{"formula": "Al4Sr", "sg": "I4/mmm, tetragonal", "xc": "DFT (PBEsol)", "enthalpy of formation [eV/atom]": -0.22}
{"formula": "AlBP2", "sg": "R3m, rhombohedral", "xc": "PET-OMat-S (machine-learned potential)", "enthalpy of formation [eV/atom]": -0.23}
{"formula": "SnGe3Si2N8", "sg": "Pm", "xc": "r²SCAN+rVV10", "remark": "doubtful: it includes the strain energy of another functional's geometry", "enthalpy of formation [eV/atom]": -0.48}
{"formula": "ordered ZnSe0.5Te0.5", "sg": "R-3m, rhombohedral", "xc": "DFT (PBE)", "remark": "doubtful: it includes the strain energy of another functional's geometry", "enthalpy of formation [eV/atom]": -0.27}